DFT results

CaF2(111), top Ca atom (originally bonded to 7 F) carrying 1 py (py = pyridine), 1.52 nm² cell by r²SCAN+rVV10 → Bader charge on Ca 1.69 e, net Bader charge of all ligands 0.03 e, outward shift of the Ca atom 0.12 Å, shortest Ca-surface bond distance, d_min 2.37 Å, remaining surface coordination of the Ca atom, ligands excluded 7